ordered In0.5Ga0.5S0.5Se0.5 (space group R3m), neutral In-site vacancy, 28-atom host supercell
functional: PBE+D3(BJ)
remark: doubtful: the moment doesn't fit the electron count, so bands are partly filled on this k-mesh
net spin moment of the cell: 0.778 μB
largest spin moment on one atom: 0.095 μB

SiGe2N4 (space group P21/m), neutral Ge vacancy (site 1 of 2), 28-atom cell
functional: DFT-PBE
remark: doubtful
net spin moment of the cell: 4 μB

ordered Ga0.75Al0.25As (space group P-4m2), Fe incorporated on the Ga sublattice (site 2 of 2), 1-in-12 doping, with +1% equibiaxial strain parallel to (001)
functional: DFT-PBEsol
remark: doubtful: the moment doesn't fit the electron count, so bands are partly filled on this k-mesh
net spin moment of the cell: 3.593 μB
largest spin moment on one atom: 2.719 μB

YSc3AlN5 (space group Cm), Mn incorporated on the Sc sublattice (site 3 of 3), substituted fraction x = 1/9
functional: DFT (LDA)
remark: doubtful: the moment doesn't fit the electron count, so bands are partly filled on this k-mesh
net spin moment of the cell: 3.286 μB
largest spin moment on one atom: 3.141 μB

InGa2N3 (space group P63mc), neutral N vacancy (next to 3 Ga and 1 In), 36-atom cell
functional: DFT-PBE
remark: doubtful: the moment doesn't fit the electron count, so bands are partly filled on this k-mesh
net spin moment of the cell: 0.875 μB
largest spin moment on one atom: 0.088 μB

M'-type YTaO4, neutral Y-site vacancy, 24-atom host supercell
functional: DFT (LDA)
net spin moment of the cell: 3 μB
largest spin moment on one atom: 0.522 μB

BiSb3Te6, neutral Sb-on-Te antisite (site 4 of 6) in a sheet, 20-atom host supercell
functional: PBE+D3
remark: doubtful
net spin moment of the cell: 0.292 μB
largest spin moment on one atom: 0.086 μB

ordered Ge0.5Si0.5CrSe3, In incorporated on the Si sublattice in a sheet, substituted fraction x = 1/4
functional: DFT-r2SCAN
net spin moment of the cell: 23 μB
largest spin moment on one atom: 2.959 μB